At the DFT (PBEsol) level, YAgSe2 [P3m1] shows a PBEsol-BTE average phonon linewidth normalized by frequency at 300 K of 6.7 %, a smallest eigenvalue of the κ_lat tensor at T = 300 K (PBEsol) of 0.73 W/m·K, a lattice thermal conductivity anisotropy ratio (max/min) at 300 K in PBEsol of 1.6, a maximum directional κ_lat at T = 300 K from the phonon BTE with PBEsol force constants of 1.17 W/m·K, a thermal-conductivity-weighted median phonon mean free path Λ50 at 300 K (Boltzmann transport, PBEsol) of 20.6 nm and a directionally averaged isotopically pure lattice thermal conductivity κ_lat at 300 K from the Boltzmann transport equation with the PBEsol functional of 1.03 W/m·K.